Calculated properties

According to r²SCAN+U, triclinic LiVO(PO4) (No. 2) has a distance to the next valence band of its spin of 0.04 eV.
At the r2SCAN level, Gd3BiO7 (P-1) shows a distance to the next valence band of its spin of 0.06 eV.
At the r²SCAN+U level, orthorhombic K2MoO2(PO4) (No. 42) shows a distance to the next valence band of its spin of 1.46 eV.
At the r2SCAN level, Sr2CuO2Cl2 (I4/mmm) shows a distance to the next valence band of its spin of 0.87 eV.
At the r2SCAN level, Sr6CrN5 (P63/mcm) shows a distance to the next valence band of its spin of 0.00 eV.
According to r²SCAN+U, triclinic CuCoP2O7 (No. 1) has a distance to the next valence band of its spin of 0.04 eV.
According to r²SCAN+rVV10, RbNiThS3 (Cmcm) has a distance to the next valence band of its spin of 0.00 eV.
According to r2SCAN, triclinic Cs2Cu(SeO4)2 (No. 2) has a distance to the next valence band of its spin of 0.59 eV.